crystal & symmetry & case & measured & theory & remark & result \\
\hline
V$_{2}$TiSb & P4$_{2}$/mmc, no. 131 & neutral missing vanadium atom (Va$_\text{V}$), 32-atom simulation cell & - & HSE06 & - & electronic DOS in a window of about ±0.4 eV centered on the Fermi energy 0.732 states/eV per atom \\
YB2C & Pbam & - & - & PET-OMat-S (machine-learned potential) & without LO-TO splitting & highest-frequency Γ mode without LO–TO splitting 1081 cm⁻¹ \\
SnRh$_{2}$Mg$_{4}$Ge(11$\bar{2}$0) slab & P$\bar{6}$m2, no. 187 & 8.8 Å thin film & - & HSE06 & - & electronic DOS in a window of about ±0.2 eV centered on the Fermi energy 0.289 states/eV per atom \\
NiPt$_{5}$Ge$_{3}$ & Amm2, no. 38 & - & - & PET-OMat-S (machine-learned potential) & - & formation energy from the elements -0.36 eV/atom \\
LuKO$_{2}$ & P6$_{3}$/mmc, no. 194 & - & - & RS-DDH & - & calculated maximum gap around the Fermi energy 6.599 eV; calculated HOMO-LUMO gap 6.599 eV \\
Y$_{5}$Si$_{3}$ & P6$_{3}$/mcm, no. 193 & substitutional Be on the Si site (Be$_\text{Si}$), substitution level 1/18 & - & r²SCAN+SOC & - & substitutional energy 2.57 eV \\
scheelite-type ZrSiO$_{4}$ & - & substitutional Cu on the Zr site (Cu$_\text{Zr}$), substitution level 1/8 & - & PBEsol+DMFT & - & highest long-lived on-site d-electron moment in the paramagnetic (PM) phase 0.653 μB; largest unscreened (instantaneous) d-shell local moment 0.930 μB \\
GaAgS$_{2}$ & Pmn2$_{1}$, no. 31 & - & GaAgS2 (I-42d): formation enthalpy = -302.8 kJ/mol, or -0.7846 eV/atom (298 K, EMF) & HSE06 & - & formation energy from the elements -0.52 eV/atom \\
La2PdZn & P21/m & - & - & HISS & - & electronic DOS in a window of about ±0.4 eV centered on the Fermi energy 0.700 states/eV per atom \\
InBiS & - & Se substituting for S in a sheet, 1 in 12 & - & PBEsol & - & electron affinity χ 3.61 eV \\
ZnCuMg$_{4}$ & I422, no. 97 & - & - & HSE06 & doubtful & electronic DOS in a window of about ±0.2 eV centered on the Fermi energy 0.258 states/eV per atom \\
ordered SrS$_{0.8}$Se$_{0.2}$(100) slab & C2/m, no. 12 & 6.1 Å thin film & - & PBEsol & - & electron affinity χ 2.91 eV \\
Ga$_{5}$ZnY & P4/mmm, no. 123 & substitutional In on the Ga site (In$_\text{Ga}$) (11-fold site), substitution level 1/20 & - & r2SCAN & - & length of lattice vector a 4.420 Å; lattice parameter c 6.853 Å; average of the 11 shortest interatomic distances from the doping site 3.053 Å; relative variation of the volume per atom 1.425 % \\
Cd$_{4}$MgS$_{2}$Te$_{3}$(11$\bar{2}$0) slab & R3m, no. 160 & 8.8 Å thin film & - & HSE06 & - & calculated band gap E$_{g}$ 2.34 eV \\
Ga$_{2}$AgPd$_{8}$(110) slab & C2/m, no. 12 & 7.6 Å thin film & - & r2SCAN & - & workfunction 4.61 eV \\
ZrTa8Nb2 & C2/m & (001) surface, 14.3 Å film & - & r²SCAN+D3(BJ)+SOC & - & electronic DOS in a window of about ±0.2 eV centered on the Fermi energy 1.191 states/eV per atom \\